Calculated properties

compound	system	functional	remark	result
hydroxylated monoclinic HfO2(-111), with 2.3 terminal OH and 2.3 bridging OH per nm²	surface O atom (bonded to 3 Hf, and to S of the adsorbate; 1.0 Å below the adsorbate-free surface's top heavy atom) beside intact adsorbed SO2, coverage 0.76 per nm²	r²SCAN ΔSCF on r²SCAN+rVV10 geometries	its lab check passed, but had no case like this	core-level O 1s binding energy (from the vacuum level of the adsorbate-free surface, calibrated to one measured line) 537.04 eV; core-level O 1s binding-energy shift (relative to the substrate's own line) 1.84 eV; initial-state part of the O 1s shift (relative to the substrate's own line) 1.44 eV; final-state (screening) part of the O 1s shift (relative to the substrate's own line) 0.40 eV
0.25 ML O(hcp)/Ru(0001)-(2×2)	surface O atom (bonded to 2 Ru, and to Si of the adsorbate; 0.5 Å above the adsorbate-free surface's top heavy atom) beside intact adsorbed SiF2, adsorbed at a surface density of 0.99 × 10¹⁴ per cm²	RPBE ΔSCF on r²SCAN+rVV10 geometries	its lab check passed, but had no case like this; a bond of the surface opens	core-level O 1s binding energy (from the Fermi level, calibrated to one measured line) 530.07 eV
OH-terminated bixbyite In2O3(111) with a bridging OH density of 3.4 nm⁻²	surface O atom (bonded to 2 In, and to Hf of the adsorbate; 0.8 Å below the adsorbate-free surface's top heavy atom) beside reacted HfCl4 (split into Cl3Hf (on In and O) and Cl (on In)), adsorbed at a surface density of 0.56 × 10¹⁴ per cm²	PBEsol ΔSCF on r²SCAN+rVV10 geometries	its lab check passed, but had no case like this; other products may be lower	core-level O 1s binding energy (from the vacuum level of the adsorbate-free surface, calibrated to one measured line) 534.49 eV; core-level O 1s binding-energy shift (relative to the substrate's own line) 0.43 eV
bare TiN(100)	O atom (bonded to C and Si) of intact adsorbed Si(OEt)4, coverage 0.86 per nm²	RPBE ΔSCF on r²SCAN+rVV10 geometries	its lab check passed, but had no case like this; the hole is probably overscreened in this small cell	core-level O 1s binding energy (from the Fermi level, calibrated to one measured line) 532.99 eV
fluorinated wurtzite ZnO(10-10), with 11.9 F per nm²	surface O atom (bonded to 2 Zn, and to Mo of the adsorbate; 1.8 Å below the adsorbate-free surface's top heavy atom) beside intact adsorbed MoO2Cl2, coverage 0.75 per nm²	HSE06 ΔSCF on r²SCAN+rVV10 geometries	its lab check passed, but had no case like this; the surface is metastable, as it has a lower form; partly dissociated, with a bond stretched by over 18%; at best metastable, as a reacted form is lower; a bond of the surface opens	core-level O 1s binding energy (from the vacuum level of the adsorbate-free surface, calibrated to one measured line) 537.55 eV; core-level O 1s binding-energy shift (relative to the substrate's own line) 0.31 eV
bare monoclinic-phase ZrO2 (-111) substrate	surface O atom (bonded to 3 Zr, and to Si of the adsorbate; 0.4 Å below the adsorbate-free surface's top heavy atom) beside intact adsorbed SiHCl3, adsorbed at a surface density of 0.75 × 10¹⁴ per cm²	HSE06 ΔSCF on r²SCAN+rVV10 geometries	its lab check passed, but had no case like this; at best metastable, as a reacted form is lower	core-level O 1s binding energy (from the vacuum level of the adsorbate-free surface, calibrated to one measured line) 536.14 eV; core-level O 1s binding-energy shift (relative to the substrate's own line) 0.97 eV
amorphous InGaZnO4 with 6.9 OH per nm²	surface O atom (bonded to Ga and In, and to Hf of the adsorbate; 0.3 Å below the adsorbate-free surface's top heavy atom) beside the adsorbed product of the step O-Hf(NEtMe)3* + H2O → O-Hf(NEtMe)2(OH)* + HNEtMe (earlier: Hf(NEtMe)4 binds at O-H and loses NEtMe as HNEtMe), coverage 0.86 per nm²	PBEsol ΔSCF on r²SCAN+rVV10 geometries	its lab check passed, but had no case like this; one small patch, and a learned potential made the glass; the surface is metastable, as it has a lower form; the product may have lower forms	core-level O 1s binding energy (from the vacuum level of the adsorbate-free surface, calibrated to one measured line) 535.06 eV; core-level O 1s binding-energy shift (relative to the substrate's own line) 0.41 eV
TiO2(101) (anatase, clean surface)	surface O atom (bonded to 2 Ti, and to Ti of the adsorbate; level with the adsorbate-free surface's top heavy atom; one of 2 alike) beside intact adsorbed TiCl4, adsorbed at a surface density of 0.86 × 10¹⁴ per cm²	HSE06 ΔSCF on r²SCAN+rVV10 geometries	its lab check passed, but had no case like this	core-level O 1s binding energy (from the vacuum level of the adsorbate-free surface, calibrated to one measured line) 535.83 eV; core-level O 1s binding-energy shift (relative to the substrate's own line) 0.19 eV
hydroxylated α-cristobalite SiO2(101) (single silanols, 4.9 OH/nm²)	surface O atom (bonded to Si; 2.8 Å below the adsorbate-free surface's top heavy atom) beside adsorbed atomic F, adsorbed at a surface density of 0.61 × 10¹⁴ per cm²	PBEsol ΔSCF on r²SCAN+rVV10 geometries	its lab check passed, but had no case like this; at best metastable, as a reacted form is lower; a bond of the surface opens; less sure, as electrons probably drifted into a level that the hole pulls down; about the mean of a spin-split line	core-level O 1s binding energy (from the vacuum level of the adsorbate-free surface, calibrated to one measured line) 536.76 eV; core-level O 1s binding-energy shift (relative to the substrate's own line) -1.18 eV
clean hexagonal La2O3(0001)	surface O atom (bonded to O and 4 La; 2.2 Å below the adsorbate-free surface's top heavy atom) beside reacted ClF3 (split into ClF (on La) and 2 × F (on La)), adsorbed at a surface density of 0.83 × 10¹⁴ per cm²	PBEsol ΔSCF on r²SCAN+rVV10 geometries	its lab check passed, but had no case like this; other products may be lower; a little less sure, as it converged slowly	core-level O 1s binding energy (from the vacuum level of the adsorbate-free surface, calibrated to one measured line) 536.34 eV
amorphous Ta2O5 with a surface OH density of 4.7 nm⁻²	surface O atom (bonded to 2 H and Ta; donating an H bond to O; 2.3 Å below the adsorbate-free surface's top heavy atom) beside the adsorbed product of the step O-Zr(C5H5)(NMe2)2* + H2O → O-Zr(C5H5)(NMe2)(OH)* + HNMe2 (earlier: ZrCp(NMe2)3 binds at O-H and loses NMe2 as HNMe2), adsorbed at a surface density of 0.79 × 10¹⁴ per cm²	HSE06 ΔSCF on r²SCAN+rVV10 geometries	its lab check passed, but had no case like this; one small patch, and a learned potential made the glass; the surface is metastable, as it has a lower form; the product may have lower forms	core-level O 1s binding energy (from the vacuum level of the adsorbate-free surface, calibrated to one measured line) 538.87 eV; core-level O 1s binding-energy shift (relative to the substrate's own line) 3.56 eV
pristine GaN(10-10)	O atom (in C6O5W; bonded to C; 5.2 Å above the adsorbate-free surface's top heavy atom) of reacted W(CO)6 (split into C6O5W (on Ga and N) and O (on Ga)), adsorbed at a surface density of 1.01 × 10¹⁴ per cm²	PBEsol ΔSCF on r²SCAN+rVV10 geometries	its lab check passed, but had no case like this; other products may be lower; less sure, as electrons probably drifted into a level that the hole pulls down	core-level O 1s binding energy (from the vacuum level of the adsorbate-free surface, calibrated to one measured line) 538.70 eV
hydroxylated rutile SnO2(110) (OH_t 4.7 nm⁻², OH_br 4.7 nm⁻²)	surface O atom (bonded to 2 Sn, and to Ga of the adsorbate; 0.7 Å below the adsorbate-free surface's top heavy atom; one of 2 alike) beside the adsorbed product of the step O-H* + O-GaEt2* → (O)2GaEt* + C2H6 (earlier: GaEt3 binds at O-H and loses Et as C2H6), adsorbed at a surface density of 0.78 × 10¹⁴ per cm²	PBEsol ΔSCF on r²SCAN+rVV10 geometries	its lab check passed, but had no case like this; the product may have lower forms	core-level O 1s binding energy (from the vacuum level of the adsorbate-free surface, calibrated to one measured line) 535.39 eV; core-level O 1s binding-energy shift (relative to the substrate's own line) -0.55 eV
β-Si3N4 (0001) facet functionalized with OH at 6.0/nm² and NH at 6.0/nm²	surface O atom (bonded to Si, and to Zr of the adsorbate; accepting 2 H bonds from N; 0.2 Å above the adsorbate-free surface's top heavy atom) beside reacted ZrCp(NMe2)3 (turned into C11H24N3Zr (with H from the slab, on O)), adsorbed at a surface density of 0.67 × 10¹⁴ per cm²	PBEsol ΔSCF on r²SCAN+rVV10 geometries	its lab check passed, but had no case like this; the surface is metastable, as it has a lower form; other products may be lower	core-level O 1s binding energy (from the vacuum level of the adsorbate-free surface, calibrated to one measured line) 535.77 eV
pristine Cu2O(111)	surface O atom (bonded to H and 3 Cu; donating an H bond to O, donating an H bond to S; 0.1 Å below the adsorbate-free surface's top heavy atom) beside reacted MeSO3H (split into CH3O3S (on Cu) and H (on O)), adsorbed at a surface density of 0.81 × 10¹⁴ per cm²	HSE06 ΔSCF on r²SCAN+rVV10 geometries	its lab check passed, but had no case like this; another termination may be more stable; the surface is metastable, as it has a lower form; includes a rearrangement of the slab; other products may be lower	core-level O 1s binding energy (from the vacuum level of the adsorbate-free surface, calibrated to one measured line) 537.47 eV; core-level O 1s binding-energy shift (relative to the substrate's own line) 1.80 eV
hydroxylated β-Ga2O3(010) at a terminal OH coverage of 5.8 nm⁻² and a bridging OH coverage of 5.8 nm⁻²	surface O atom (bonded to Ga, and to Mo of the adsorbate; 1.7 Å below the adsorbate-free surface's top heavy atom) beside intact adsorbed MoF6, adsorbed at a surface density of 0.73 × 10¹⁴ per cm²	PBEsol ΔSCF on r²SCAN+rVV10 geometries	its lab check passed, but had no case like this; at best metastable, as a reacted form is lower; a bond of the surface opens; less sure, as electrons probably drifted into a level that the hole pulls down	core-level O 1s binding energy (from the vacuum level of the adsorbate-free surface, calibrated to one measured line) 537.05 eV; core-level O 1s binding-energy shift (relative to the substrate's own line) 1.28 eV
Si(100)-(2×1), with one OH and one H on each dimer, and every OH on the same side of the row	surface O atom (bonded to H, and to Si of the adsorbate; donating an H bond to O; 1.5 Å above the adsorbate-free surface's top heavy atom) beside reacted SiH2 (turned into H3OSi (with OH from the slab, on Si)), coverage 0.85 per nm²	HSE06 ΔSCF on r²SCAN+rVV10 geometries	its lab check passed, but had no case like this; the surface is metastable, as it has a lower form; other products may be lower	core-level O 1s binding energy (from the vacuum level of the adsorbate-free surface, calibrated to one measured line) 536.24 eV
bare In0.5Ga0.5As(110)	O atom (bonded to C, and to Ga of the surface; accepting an H bond from O) of intact adsorbed acetylacetone (enol), coverage 0.69 per nm²	HSE06 ΔSCF on r²SCAN+rVV10 geometries	its lab check passed, but had no case like this; the alloy is an ordered stand-in; less sure, as electrons probably drifted into a level that the hole pulls down	core-level O 1s binding energy (from the vacuum level of the adsorbate-free surface, calibrated to one measured line) 537.38 eV
uncovered (100) face of Si0.5Ge0.5, reconstructed into asymmetric dimers with primitive (2×2) periodicity	O atom (in O3Ru; bonded to Ru, and to Si of the surface) of reacted RuO4 (split into ORu (on Ge and Si), 2 × O (on Ge and Si) and O (on Si)), adsorbed at a surface density of 0.82 × 10¹⁴ per cm²	HSE06 ΔSCF on r²SCAN+rVV10 geometries	its lab check passed, but had no case like this; one random arrangement of the alloy; other products may be lower	core-level O 1s binding energy (from the vacuum level of the adsorbate-free surface, calibrated to one measured line) 533.88 eV
bare Ir(111)	O atom (bonded to C and Ir, and to Ir of the surface; one of 3 alike) of intact adsorbed Ir(acac)3, coverage 0.63 per nm²	RPBE ΔSCF on r²SCAN+rVV10 geometries	its lab check passed, but had no case like this	core-level O 1s binding energy (from the Fermi level, calibrated to one measured line) 531.32 eV
amorphous layers of HfO2 and SiO2 between TiN(001) contacts with 1.7 × 10¹⁴ cm⁻² of additional oxygen	O atom (bonded to 2 Hf at 2.05 to 2.14 Å and 1 Ti at 2.06 Å; 2.8 Å from the defect's centre; 2.1 Å into the amorphous HfO2 from the electrode's outer plane) at an N vacancy (in the electrode's outer plane against the amorphous HfO2) in a stack	r²SCAN ΔSCF	atoms' shifts narrowly missed their lab check; one small model of the interface; the stack has a lower, rebuilt form; the oxide's binding energies are probably too high	core-level O 1s binding energy (from the Fermi level, calibrated to one measured line) 530.65 eV
bare Cu(111) slab	O atom (bonded to C; one of 2 alike) of intact adsorbed RuCpEt(CO)2, adsorbed at a surface density of 1.14 × 10¹⁴ per cm²	PBEsol ΔSCF on r²SCAN+rVV10 geometries	its lab check passed, but had no case like this	core-level O 1s binding energy (from the Fermi level, calibrated to one measured line) 531.75 eV
AlN(0001) with 0.75 ML OH and 0.25 ML H2O together capping every top Al atom	surface O atom (bonded to H and Al; accepting an H bond from N, donating an H bond to O; level with the adsorbate-free surface's top heavy atom) beside reacted HNMe2 (turned into C2H8N (with H from the slab, with no bond to the surface)), adsorbed at a surface density of 1.00 × 10¹⁴ per cm²	PBEsol ΔSCF on r²SCAN+rVV10 geometries	its lab check passed, but had no case like this; the slab has an unscreened polarization field; the surface is metastable, as it has a lower form; the slab's own field lowers the top's lines by roughly 0.55 eV against the substrate's; other products may be lower	core-level O 1s binding energy (from the vacuum level of the adsorbate-free surface, calibrated to one measured line) 536.02 eV
Ge(100)-2×1 surface saturated with H–Ge–Ge–OH dimers, all oriented the same way within a row	surface O atom (bonded to Ge, and to Si of the adsorbate; 0.1 Å above the adsorbate-free surface's top heavy atom) beside the adsorbed product of the step O-H* + SiCl4 → O-SiCl3* + HCl, adsorbed at a surface density of 0.78 × 10¹⁴ per cm²	PBEsol ΔSCF on r²SCAN+rVV10 geometries	its lab check passed, but had no case like this; the product may have lower forms	core-level O 1s binding energy (from the vacuum level of the adsorbate-free surface, calibrated to one measured line) 536.23 eV